Computed values

Calculations on Al$_{3}$AuMg$_{3}$Ge$_{2}$ (space group P-62m, no. 189) with r2SCAN yield a magnitude of e²qQ/h at the Al site of 3.11 MHz, a frequency of the uppermost Al NQR line of 0.852 MHz, a principal EFG component V$_{zz}$ at the Ge site of -2.62 ×10²¹ V/m², a germanium electric field gradient (EFG) asymmetry parameter of 0.00, a magnitude of e²qQ/h at the Ge site of 12.4 MHz and a frequency of the uppermost Ge NQR line of 2.07 MHz. With r2SCAN, we obtain for VK$_{2}$O$_{2}$F$_{3}$ (space group Pnma, no. 62) a magnitude of e²qQ/h at the O site of 2.51 MHz and a frequency of the uppermost O NQR line of 0.682 MHz. Calculations on SrCa2LaSe4 (space group P2/m) with r2SCAN+rVV10 yield a magnitude of e²qQ/h at the La site of 6.57 MHz and a frequency of the uppermost La NQR line of 1.40 MHz. Calculations on GaLi$_{3}$GeO$_{5}$ (space group Pna2$_{1}$, no. 33) with r2SCAN yield a magnitude of e²qQ/h at the Ge site of 45.8 MHz and a frequency of the uppermost Ge NQR line of 7.21 MHz. With r2SCAN, we obtain for ZrSrSi$_{2}$O$_{7}$ (space group C2, no. 5) a magnitude of e²qQ/h at the Zr site of 27.2 MHz, a frequency of the uppermost Zr NQR line of 7.90 MHz, a principal EFG component V$_{zz}$ at the Si site of 2.33 ×10²¹ V/m² and a silicon electric field gradient (EFG) asymmetry parameter of 0.98. With r2SCAN, we obtain for Gd2Ir2Be (space group Immm) a magnitude of e²qQ/h at the Be site of 0.954 MHz and a frequency of the uppermost Be NQR line of 0.491 MHz. With r2SCAN, we obtain for Cu$_{4}$Mn$_{3}$Ge$_{2}$ (space group P-62m, no. 189) a magnitude of e²qQ/h at the Ge site of 41.4 MHz and a frequency of the uppermost Ge NQR line of 6.90 MHz. With r2SCAN+rVV10, we obtain for NaK$_{4}$Rb$_{3}$Br$_{8}$ (space group R-3m, no. 166) a magnitude of e²qQ/h at the Na site of 0.229 MHz and a frequency of the uppermost Na NQR line of 0.114 MHz. With r2SCAN, we obtain for VTi$_{2}$B$_{2}$ (space group P4/mbm, no. 127) a magnitude of e²qQ/h at the V site of 3.11 MHz, a frequency of the uppermost V NQR line of 0.667 MHz, a principal EFG component V$_{zz}$ at the B site of 0.32 ×10²¹ V/m², a boron electric field gradient (EFG) asymmetry parameter of 0.08, a magnitude of e²qQ/h at the B site of 0.315 MHz and a frequency of the uppermost B NQR line of 0.158 MHz. Calculations on RhRu$_{2}$ZrB (space group P4/mmm, no. 123) with r2SCAN yield a magnitude of e²qQ/h at the B site of 0.125 MHz and a frequency of the uppermost B NQR line of 0.062 MHz. Calculations on In$_{5}$MgSc$_{2}$ (space group Pbam, no. 55) with r2SCAN yield a magnitude of e²qQ/h at the Mg site of 3.61 MHz and a frequency of the uppermost Mg NQR line of 1.07 MHz. With r2SCAN, we obtain for AlGa$_{2}$Sc (space group P4/mmm, no. 123) a magnitude of e²qQ/h at the Ga site of 26.6 MHz, a frequency of the uppermost Ga NQR line of 13.9 MHz, a principal EFG component V$_{zz}$ at the Al site of 2.07 ×10²¹ V/m², an aluminum electric field gradient (EFG) asymmetry parameter of 0.00, a magnitude of e²qQ/h at the Al site of 7.33 MHz and a frequency of the uppermost Al NQR line of 2.20 MHz.